DFT results

Task: estimate the PET-MAD-S 1.6 (machine-learned potential) result for BaCaAu2Zn2 (P-3m1) (remark: without LO-TO splitting).
Answer: maximum zone-center phonon frequency (no LO-TO splitting) 187 cm-1